Calculated properties

[DFT-PBEsol] β-silicon carbide, Sr dopant on a Si site (SrSi), charge state +2, 2 unpaired electrons (remark: its small supercell probably lowers the symmetry; from a small supercell, whose images affect the defect strongly): nearest-neighbor Sr–C distance = 2.31 Å, radial force constant of the shortest Sr–C pair = 7.3 eV/Å², strontium–carbon separation for the 2nd to 3rd closest neighbouring carbon atoms = 2.33 Å, k_stretch(Sr–C) for the 2nd–3rd closest C atoms to Sr = 7.2 eV/Å², interatomic distance r(Sr–C) to the 4th closest C atom = 2.36 Å, Sr–C stretching force constant for the 4th nearest C atom = 6.7 eV/Å²